Within optB88-vdW//r2SCAN+rVV10, the reaction Ru(EtCp)2 → C14H17Ru* + H* (by C-H scission; Ru(EtCp)2 = bis(ethylcyclopentadienyl)ruthenium) at a full inhibitor layer of 1-hexene (bound by BuCHCH2 → C6H11* + ½ H2; 4.4 per nm²), less one molecule per cell, on clean Ru(0001) (in-plane cell area 1.57 nm²) (remark: not checked against measurements; an unconfirmed saddle) is found to have an E$_{TS}$ relative to the separated reactants of -0.33 eV, a reaction barrier from the adsorbed state of 0.95 eV and a shift of the transition-state energy by the inhibitor, inhibited less uninhibited surface, each at its best site of 1.34 eV.
Within r2SCAN+rVV10, the reaction O-H* + MoO2Cl2 → O-MoO2Cl* + HCl at a full inhibitor layer of (dimethylamino)trimethylsilane (bound by SiMe3(NMe2) + H* → SiC3H9* + C2H7N; 3.1 per nm²) on hydroxylated monoclinic HfO2(-111), with 2.3 terminal OH and 2.3 bridging OH per nm² (1.31 nm² cell) (remark: not checked against measurements; from a constrained structure, not a true saddle; the products lie above the transition state) is found to have an E$_{TS}$ relative to the separated reactants of 0.77 eV and a shift of the transition-state energy by the inhibitor, inhibited less uninhibited surface, each at its best site of 2.77 eV.
Within r2SCAN+rVV10, the reaction O-H* + Hf(NMe2)4 → O-Hf(NMe2)3* + HNMe2 (Hf(NMe2)4 = tetrakis(dimethylamido)hafnium) on hexagonal La$_2$O$_3$(0001) surface with a hydroxyl density of 10.0 OH/nm² (in-plane cell area 1.20 nm²) (remark: this method missed its lab check on barriers; a lower path may exist; other bonds change too; the slab has a lower form; the surface has many forms, and lower ones may exist) is found to have an E$_{TS}$ relative to the separated reactants of -1.73 eV.
The reaction Ru(chd)(CO)2* + H2 → RuH(CO)2(chd·H)* on hydroxylated monoclinic ZrO2(-111), with 4.5 bridging OH per nm², carrying the product of Ru(chd)(CO)3 → Ru(chd)(CO)2* + CO (in-plane cell area 1.33 nm²) was studied in ωB97M-V//r2SCAN+rVV10 (remark: not checked against measurements; other bonds change too; the reference surface relaxed to a lower form; the saddle may be that of another motion), where its E$_{TS}$ relative to the separated reactants equals 0.68 eV.
Within r2SCAN+rVV10, the reaction O-[C3H9Si]* + MoCl5 → O-MoCl4* + [C3H9Si]Cl at a full inhibitor layer of (dimethylamino)trimethylsilane (bound by SiMe3(NMe2) + H* → SiC3H9* + C2H7N; 2.7 per nm²) on a-MoO$_3$ surface (4.1 OH nm⁻²) representing the native oxide of molybdenum (in-plane cell area 1.46 nm²) (remark: not checked against measurements; an unconfirmed saddle; one patch of a glass that a learned potential made) is found to have an E$_{TS}$ relative to the separated reactants of 2.12 eV and a reaction barrier from the adsorbed state of 2.83 eV.
The reaction MoCl5 → MoCl3* + Cl* + Cl* (in which further bonds part too) on hydroxylated (0001) face of hexagonal wurtzite ZnO with OH in bridging positions at 5.6 groups per nm² (in-plane cell area 1.08 nm²) was studied in HSE06-D3(BJ)//r2SCAN+rVV10 (remark: r2SCAN+rVV10 missed its lab check on barriers; a lower path may exist; other bonds change too; the polar slab has an unscreened field), where its E$_{TS}$ relative to the separated reactants equals -4.70 eV.
The reaction N-H* + Hf(NMe2)4 → N-Hf(NMe2)3* + HNMe2 (Hf(NMe2)4 = tetrakis(dimethylamido)hafnium) at a full inhibitor layer of phenol (bound by phenol → C6H5O* + H*; 1.7 per nm²), less one molecule per cell, on amorphous Si3N4 with 4.3 NH2 and 4.3 NH per nm² (1.16 nm² cell) was studied in optB88-vdW//r2SCAN+rVV10 (remark: not checked against measurements; its edge-sharing tetrahedra may be unusually reactive; one patch of a glass that a learned potential made; the slab has a lower form), where its E$_{TS}$ relative to the separated reactants equals -0.91 eV, its reaction barrier from the adsorbed state equals 0.41 eV, its shift of the transition-state energy by the inhibitor, inhibited less uninhibited surface, each at its best site equals 0.03 eV, its energy of the adsorbed products relative to the separated reactants equals -1.50 eV and its reaction energy including product desorption, relative to the separated reactants equals -1.30 eV.
Within HSE06-D3(BJ)//r2SCAN+rVV10, the reaction O-[C3H9Si]* + ZrCp(NMe2)3 → O-Zr(C5H5)(NMe2)2* + [C3H9Si]NMe2 (ZrCp(NMe2)3 = (cyclopentadienyl)tris(dimethylamido)zirconium) at a full inhibitor layer of (dimethylamino)trimethylsilane (bound by SiMe3(NMe2) + H* → SiC3H9* + C2H7N; 2.8 per nm²), less one molecule per cell, on amorphous SiO2 with 4.1 OH per nm² (1.45 nm² cell) (remark: not checked against measurements; a higher saddle may lie on the way; from a constrained structure, not a true saddle; one patch of a glass that a learned potential made; the slab has a lower form) is found to have an E$_{TS}$ relative to the separated reactants of 2.15 eV and a reaction barrier from the adsorbed state of 3.00 eV.